Q: What does vdW-DF2 give for PbSnMgTe3 [Imm2] (+3% biaxial strain in the (100) plane)?
A: The mean atomic volume is 37 Å³/atom.

Task: estimate the rev-vdW-DF2 result for Re3Se2Te4 [P-6m2].
Answer: density of states within about 0.2 eV of the Fermi energy 0.998 states/eV per atom, spin polarization around the Fermi energy 12.42 % and largest local magnetic moment (spin contribution) 0.450 Bohr magnetons

Q: What does hybrid DFT (HSE06) give for PbHg4S5 [I4/mmm] (at 1 GPa)?
A: The density of states within about 0.2 eV of the Fermi energy is 0.145 states/eV per atom.

Q: What does DFT (r2SCAN) give for La2C2N4O [C2/c]?
A: The conduction-band effective mass is 1.35 m_0.

Q: What does DFT (r2SCAN) give for Na5CuN2 [I4/mmm] (+1% uniaxial strain along [001])?
A: The mean atomic volume is 23 Å³/atom.

Q: What does optB88-vdW give for A15 Mo3Si [Pm-3n] (-4.5% uniaxial strain along [001], other dimensions held) (remark: doubtful)?
A: The density of states within about 0.2 eV of the Fermi energy is 0.492 states/eV per atom.

Q: What does SCAN give for Be4FeGe [F-43m]?
A: The mean atomic volume is 9 Å³/atom.

Q: What does PBEsol+SOC give for ErV2 [P6/mmm]?
A: The magnetic moment per atom is 0.8 μ_B/atom.

Task: estimate the DFT (r2SCAN) result for YScZnIn [P-43m].
Answer: volumetric mass density 5.787 g/cm³, average nearest-neighbour interatomic distance 3.006 Å and cell parameter a 7.117 Å

Q: What does DFT-PBEsol give for VTi2Si3C6 [P3m1]?
A: The formation energy from the elements is 0.0 eV atom⁻¹.

Q: What does HSE06+D3(BJ) give for C6H3F5O3Se [P-1] (at 0.5 GPa) (remark: without LO-TO splitting)?
A: The highest optical phonon frequency at Γ is 3443 cm-1.

Task: estimate the DFT-PBEsol result for Zr2TiPt4Si4 [Immm] (+1.2% uniaxial strain along [010]).
Answer: density of states within about 0.4 eV of the Fermi energy 0.404 states/eV per atom, E_strain 1.619 meV per atom and uniaxial stress (tension positive) 2.765 GPa

Task: estimate the rev-vdW-DF2 result for Pb4Bi4Se5Te5 [Pm] (+1.6% biaxial strain in the (001) plane).
Answer: mean atomic volume 32 Å³/atom

Q: What does r2SCAN+SOC give for PdCu2Zn2 [R-3m] (on the lattice of PdAu2Zn2)?
A: The density of states within about 0.2 eV of the Fermi energy is 0.264 states/eV per atom.

Task: estimate the MS-PBEl result for BaSrRu2O6 [Imm2] (+0.75% uniaxial strain along [001]).
Answer: density of states within about 0.2 eV of the Fermi energy 0.245 states/eV per atom, spin polarization around the Fermi energy -87.78 % and largest local magnetic moment (spin contribution) 1.376 Bohr magnetons

Task: estimate the DFT-PBEsol result for Ba3Ni2O6 [I4/mmm] (-2.4% biaxial strain in the (100) plane) (remark: doubtful).
Answer: mean atomic volume 14 Å³/atom